Simulation summary

compound; space group; case; theory; remark; result
OH-terminated α-cristobalite SiO2(101) with 4.9 single Si-OH groups per nm²; -; "band of the O-H stretch of OH bonded to Hf (the higher in wavenumber of 2 such; one mode per cell) at the reacting site after the step Hf-O-H* + SiMe3(NMe2) → Hf-O-SiMe3* + HNMe2 (earlier: HfCl4 binds at O-H and loses Cl as HCl, then H2O replaces the grafted group's Cl with OH, releasing HCl (three times)), 1.6 nm² cell"; r2SCAN+rVV10; "such values missed their lab check in r2SCAN+rVV10; the product may have lower forms"; "ω_harm 3857 cm⁻¹; anharmonic vibrational frequency in the Morse approximation 3671 cm⁻¹; harmonic frequency ω of the deuterated analog (D for H) 2809 cm⁻¹"
amorphous Si3N4 surface carrying 4.3 × 10¹⁴ NH2/cm² and 4.3 × 10¹⁴ NH/cm²; -; band of the symmetric N-H stretch of hydrogen-bonded NH2 bonded to Si (one mode per cell) at the reacting site after the step N-H* + HfCl4 → N-HfCl3* + HCl, 1.2 nm² cell; PBEsol; "not checked against measurements; one small patch, and a learned potential made the glass; the product may have lower forms; rough, from few k-points"; in-plane IR intensity per cell (x + y) 170 km/mol
Si vacancy plus 3 H atoms near the interface of Si2N2O on an Si(001) substrate; -; 3.5 Å into the Si from interface 1; r²SCAN; "one site in one model; a broken-symmetry spin state; an unsure charge correction; not checked against measurements"; "binding energy (positive if bound) relative to 3 separate atoms of interstitial H 8.4 Å into the Si (Fermi level at the VBM of Si) 6.91 eV; binding energy (positive if bound) relative to 3 separate atoms of interstitial H 8.4 Å into the Si (Fermi level at mid-gap of Si) 7.66 eV"
amorphous multicomponent oxide with In, Ga and Zn cations in a mole ratio of 1:4:1; -; O atom (bonded to 1 In, 1 Ga and 1 Zn at 1.91 to 2.10 Å), defect-free, quenched sample 4; HSE06 on r2SCAN geometries; "such values missed their lab check; a learned potential made the glass"; ¹⁷O quadrupolar coupling constant C_Q 5.25 MHz
TaN; P-6m2; vacancy-mediated migration of Cd, on Ta's site, paired with a vacancy of Ta; optB86b-vdW on r2SCAN geometries; the same calculation in r2SCAN missed its lab check; activation energy of diffusion at a fixed vacancy concentration 2.84 eV
AlBrI2* → AlBrI* + I* on the Al-terminated D0₂₃ ZrAl3(110) surface; -; -; optB88-vdW//rev-vdW-DF2; this method puts whole depositions too far uphill; reaction energy for separately adsorbed reactants and products -0.17 eV
the gas-phase ion-pair formation e⁻ + NbF4(OiPr) → NbF4⁻ + OiPr⁺ (rearranged) + e⁻; -; -; PBE0-D3(BJ)//ωB97X-D3(BJ); not checked against measurements; thermochemical threshold E_th(0 K) 8.18 eV
amorphous multicomponent oxide with In, Ga and Zn cations in a mole ratio of 1:1:4; -; O atom (bonded to 2 In and 2 Zn at 2.01 to 2.15 Å), defect-free, quenched sample 5; HSE06 on r2SCAN geometries; "such values missed their lab check; a learned potential made the glass"; ¹⁷O quadrupolar coupling constant C_Q 1.99 MHz
H-covered Ru(0001) (θ = 1 ML, fcc sites); -; "surface Ru atom (bonded to 3 H and 9 Ru, and to Al of the adsorbate; 0.1 Å above the adsorbate-free surface's top heavy atom; one of 2 alike) beside intact adsorbed AlHMe2, coverage 0.99 per nm²"; r2SCAN on r2SCAN+rVV10 geometries; a bond of the surface opens; "ground-state Bader charge of Ru -0.09 e; q_Bader(Ru) with the core hole (hole charge included) -0.37 e; difference between the highest and lowest initial-state Ru 3d5/2 shifts of like atoms 0.21 eV"
amorphous Al2O3 with 7.2 OH groups/nm²; -; "C atom (in C12H33N4Zr; bonded to 3 H and C; C-C 1.52 Å; one of 3 alike) of reacted Zr(NEtMe)4 (turned into C12H33N4Zr (with H from the slab, on O)), coverage 0.45 per nm²"; PBEsol ΔSCF on r2SCAN+rVV10 geometries; "its lab check passed, but had no case like this; one small patch, and a learned potential made the glass; the surface is metastable, as it has a lower form; other products may be lower"; C 1s binding energy (referenced to the vacuum level of the adsorbate-free surface, calibrated to one measured line) 290.22 eV
amorphous InGaO_x (In/Ga = 3/1); -; "nearest metal to an H on metal at an O vacancy holding one H (charge -1; with two electrons trapped on metals)"; HSE06 on r2SCAN geometries; "such values missed their lab check; a learned potential made the glass; most sites may ionize in a larger cell; some sites aren't minima in HSE06; some sites include a lasting rearrangement of the glass; most sites are probably less stable than at charge +1"; "magnitude of the ⁷¹Ga quadrupole coupling constant C_Q, averaged over 7 sites where the metal is Ga 17.0 MHz; magnitude of the weakest ⁷¹Ga NMR quadrupolar coupling C_Q among 7 such Ga sites 11.2 MHz; max abs(C_Q) of ⁷¹Ga for 7 sites with Ga as that atom 23.6 MHz; site-to-site variation (1σ) in the magnitude of the ⁷¹Ga nuclear quadrupole coupling constant C_Q among 7 gallium sites 4.1 MHz"
amorphous InGaZnO4 with 6.9 OH/nm²; -; "band of the Si-O stretch of O bonded to Ga and Si (mixed with the Ga-O stretch of O bonded to Ga and Si; one mode per cell) at the reacting site before the step O-H* + O-SiMe2(NMe2)* → (O)2SiMe2* + HNMe2 (earlier: SiMe2(NMe2)2 binds at O-H and loses NMe2 as HNMe2), 1.2 nm² cell"; PBEsol; one small patch, and a learned potential made the glass; average length of the stretching bonds 1.631 Å
clean monoclinic ZrO2(-111) surface; -; "C atom (in C3H5O2; bonded to 2 O and C) of reacted EtCOOH (split into C3H5O2 (on Zr) and H (on O)), coverage 0.75 per nm²"; HSE06 ΔSCF on r2SCAN+rVV10 geometries; "its lab check passed, but had no case like this; other products may be lower; less sure, as electrons probably drifted into a level that the hole pulls down"; C 1s binding energy (referenced to the vacuum level of the adsorbate-free surface, calibrated to one measured line) 293.95 eV
the reaction Ti(N(CH3)2)4* → Ti(N(CH3)2)3* + N(CH3)2* on Si-terminated C54-TiSi2(111) precovered with 7.7 CH3 per nm²; -; 1.82 nm² cell; harmonic transition-state theory on optB88-vdW//rev-vdW-DF2; "the same calculation in rev-vdW-DF2 missed its lab check on clean surfaces' barriers; the barrier may be too high, as the path starts above the reactants' lowest state; the surface itself rearranges; the layer rearranges into a higher form than its reference, and a lower one may exist; may be too fast, as any rise to the separated fragments isn't counted"; log10(reaction probability per collision from the gas) at 300 °C, site blocking by the layer ignored -22.2
2H-MoTe2 (P63/mmc) substitutionally doped with rhenium to 4.1×10²⁰ cm⁻³ (3.12% of the molybdenum sites); -; bulk layered crystal, periodic array of neutral dopants, at the undoped r2SCAN+rVV10 lattice, site symmetry mm2, no spin-orbit coupling; TASK on r2SCAN+rVV10 geometries; "not checked against measurements; another form is close in energy, and other methods may prefer it"; "undoped-host energy of the K conduction-band valley measured from the conduction band minimum 0.027 eV; Δ(E_K − E_CBM) of the conduction valley at K on doping 0.011 eV; energy of the K valence-band valley below the valence-band maximum in the undoped host 0.038 eV; variation with doping of the valence-band valley depth at K below the VB maximum -0.005 eV"
β-Ga2O3; -; Fe_Ga, octahedral Ga site, charge +1, 2 unpaired electrons, no free-carrier scattering, 1e20 defects/cm³, averaged over directions; PBEsol (partly with r2SCAN force constants) + T-matrix and Boltzmann transport; "the same calculation in r2SCAN missed its lab check on dopants that give free carriers; the defect's scattering is probably a little low; leaves out scattering by the defect's spin or reorientation; the change in the bonds probably reaches beyond the atoms calculated; sensitive to a small gap between the defect's levels"; "lattice contribution to the thermal conductivity at 200 K 26.1 W/(m·K); lattice contribution to the thermal conductivity at 400 K 11.7 W/(m·K); lattice contribution to the thermal conductivity at 600 K 7.63 W/(m·K)"